Simulation summary

Crystal, Symmetry, Case, Theory, Result
K3WS4, "I-43m, cubic", -, r²SCAN, density of states within about 0.4 eV of the Fermi level 0.549 states/eV per atom
6R-TaSe2, "R3m, rhombohedral", -, vdW-DF-cx, density of states within about 0.4 eV of the Fermi level 0.557 states/eV per atom
Nb2CrMo3, "R-3m, rhombohedral", -, rSCAN, density of states within about 0.4 eV of the Fermi level 1.038 states/eV per atom
MnNiS4, "C2/m, monoclinic", -, vdW-DF-cx, density of states within about 0.4 eV of the Fermi level 0.457 states/eV per atom; spin polarisation near the Fermi level -23.03 %; largest spin moment on one atom 2.450 μB
Zr5C4N, "C2/m, monoclinic", -, HSE06, density of states within about 0.4 eV of the Fermi level 0.130 states/eV per atom
Pt7Cu5, "C2, monoclinic", "Au substituting for Pt (site 3 of 5), 1/21 substitution", r²SCAN+rVV10, density of states within about 0.4 eV of the Fermi level 0.822 states/eV per atom
L12 TiIr3, "Pm-3m, cubic", "Nb substituting for Ti, 1/8 substitution", vdW-DF-cx, density of states within about 0.4 eV of the Fermi level 0.685 states/eV per atom
In3SbSe2, I4/mmm, "neutral Se interstitial, 30-atom cell", SOGGA, density of states within about 0.4 eV of the Fermi level 0.338 states/eV per atom